- MgCd2S2Te in #156, +4.5% isotropic strain within the (0001) plane: DSH calculated band gap 1.72 eV
- CF5NS2 in P-1, at 3 GPa: HSE06+D3(BJ) calculated band gap 4.49 eV
- LaAgCdAs2 in #156, cell parameters taken from LaAgCdP2: DFT-r2SCAN calculated band gap 0.82 eV
- CuPt-ordered In2PAs in #160: DFT-HSE06 calculated band gap 0.76 eV